DFT results

- amorphous 3:2:1 indium-gallium-zinc oxide, In atom (bonded to 5 O; 3.77 Å from the defect) at an O vacancy (charge +2; the missing O was bonded to 1 In, 1 Ga and 2 Zn; nearest metals Ga at 2.3 Å, Zn at 2.3 Å, Zn at 2.5 Å, In at 2.6 Å and Zn at 3.1 Å): r²SCAN (remark: such values missed their lab check, which had only other elements; a learned potential made the glass; the sign means little, as η is near 1) ¹¹⁵In quadrupole coupling C_Q (eQV_zz/h) -295 MHz, electric-field-gradient (EFG) asymmetry η 1
- amorphous In2O3, In atom (bonded to 6 O; 3.47 Å from the defect) at an O vacancy holding one H (charge +1; as H on metal; the missing O was bonded to 4 In; nearest metals In at 2.0 Å, In at 2.1 Å, In at 2.2 Å, In at 2.9 Å and In at 3.5 Å): LAK on r²SCAN geometries (remark: such values missed their lab check, which had only other elements; a learned potential made the glass) ¹¹⁵In quadrupole coupling C_Q (eQV_zz/h) 313 MHz
- amorphous In-Zn-O with In:Zn = 5:1, In atom (bonded to 6 O; 2.67 Å from the defect) at an O vacancy holding two H (charge +2; as one H on metal and a hydroxyl; the missing O was bonded to 3 In; nearest metals In at 2.0 Å, In at 2.3 Å, In at 2.7 Å, Zn at 2.8 Å and In at 3.5 Å): LAK on r²SCAN geometries (remark: such values missed their lab check, which had only other elements; a learned potential made the glass) ¹¹⁵In quadrupole coupling C_Q (eQV_zz/h) -273 MHz
- amorphous In-Ga-O with In:Ga = 2:1, In atom (bonded to 6 O; 3.58 Å from the defect) at interstitial H (charge -1; as H on metal; nearest metals In at 2.0 Å, In at 2.0 Å, Ga at 3.0 Å, Ga at 3.2 Å and In at 3.5 Å): HSE06 on r²SCAN geometries (remark: such values missed their lab check, which had only other elements; a learned potential made the glass; usually not the lowest form at this charge; includes a lasting rearrangement of the glass) ¹¹⁵In quadrupole coupling C_Q (eQV_zz/h) 174 MHz
- amorphous In-Zn-O with In:Zn = 1:1, In atom (bonded to 6 O; 3.52 Å from the defect) at interstitial H (charge -1; as H on metal; nearest metals Zn at 1.7 Å, Zn at 1.7 Å, Zn at 2.1 Å, In at 3.4 Å and Zn at 3.5 Å): LAK on r²SCAN geometries (remark: such values missed their lab check, which had only other elements; a learned potential made the glass; usually not the lowest form at this charge; includes a lasting rearrangement of the glass) ¹¹⁵In quadrupole coupling C_Q (eQV_zz/h) 242 MHz
- amorphous In-Ga-O with In:Ga = 3:1, In atom (bonded to 6 O at 2.10 to 2.56 Å), sample 5, generated by quenching, no defect introduced: LAK on r²SCAN geometries (remark: such values missed their lab check, which had only other elements; a learned potential made the glass) ¹¹⁵In quadrupole coupling C_Q (eQV_zz/h) 312 MHz
- amorphous 2:1:3 indium-gallium-zinc oxide, In atom (bonded to 5 O; 2.79 Å from the defect) at interstitial H (charge +1; as a hydroxyl; nearest metals Zn at 2.4 Å, Zn at 2.5 Å, In at 2.5 Å, Ga at 2.7 Å and In at 2.7 Å): HSE06 on r²SCAN geometries (remark: such values missed their lab check, which had only other elements; a learned potential made the glass; includes a lasting rearrangement of the glass) ¹¹⁵In quadrupole coupling C_Q (eQV_zz/h) -235 MHz
- amorphous In-Ga-O with In:Ga = 1:2, In atom (bonded to 6 O; 3.02 Å from the defect) at interstitial H (charge +1; as a hydroxyl; nearest metals Ga at 2.4 Å, In at 2.6 Å, In at 2.7 Å, In at 3.0 Å and Ga at 3.1 Å): r²SCAN (remark: such values missed their lab check, which had only other elements; a learned potential made the glass) ¹¹⁵In quadrupole coupling C_Q (eQV_zz/h) 283 MHz, electric-field-gradient (EFG) asymmetry η 0.82
- amorphous 5:1:6 indium-gallium-zinc oxide, In atom (bonded to 5 O; to 6 O without the defect; 3.40 Å from the defect) at interstitial H (charge -1; as a hydroxyl; nearest metals Zn at 2.6 Å, In at 2.7 Å, Ga at 2.8 Å, In at 2.9 Å and In at 2.9 Å): HSE06 on r²SCAN geometries (remark: such values missed their lab check, which had only other elements; a learned potential made the glass; it may ionize in a larger cell; metals trap two of the electrons, and in HSE06 such forms are almost never as stable as charge +1) ¹¹⁵In quadrupole coupling C_Q (eQV_zz/h) 246 MHz
- amorphous In-Ga-Zn oxide (In:Ga:Zn = 10:1:1), In atom (neighbours O at 2.11, 2.16, 2.18 and 2.22 Å; H at 1.76 Å; nearest metal In at 3.09 Å; 1.76 Å from the defect) at an O vacancy with one H 2.3 Å away (charge -1; as H on metal; the missing O was bonded to 3 In; the metals nearest to the vacant site are In at 1.5 Å, In at 1.9 Å, In at 2.3 Å, In at 3.1 Å and In at 3.5 Å): HSE06 on r²SCAN geometries (remark: such values missed their lab check, which had only other elements; a learned potential made the glass; it may ionize in a larger cell; metals trap two of the electrons, and in HSE06 such forms are almost never as stable as charge +1) ¹¹⁵In quadrupole coupling C_Q (eQV_zz/h) -343 MHz, electric-field-gradient (EFG) asymmetry η 0.74
- amorphous In-Zn-O with In:Zn = 2:1, In atom (bonded to 6 O; 2.64 Å from the defect) at interstitial H (charge +1; as a hydroxyl; nearest metals In at 2.6 Å, In at 2.6 Å, In at 2.7 Å, Zn at 2.8 Å and Zn at 2.9 Å): HSE06 on r²SCAN geometries (remark: such values missed their lab check, which had only other elements; a learned potential made the glass; the sign means little, as η is near 1) ¹¹⁵In quadrupole coupling C_Q (eQV_zz/h) -118 MHz
- amorphous In-Ga-Zn oxide (In:Ga:Zn = 3:1:1), In atom (bonded to 4 O; to 5 O without the defect; 2.72 Å from the defect) at an O vacancy (charge +2; the missing O was bonded to 4 In; nearest metals In at 2.2 Å, In at 2.5 Å, In at 2.6 Å, In at 2.7 Å and In at 3.1 Å): LAK on r²SCAN geometries (remark: such values missed their lab check, which had only other elements; a learned potential made the glass) ¹¹⁵In quadrupole coupling C_Q (eQV_zz/h) -191 MHz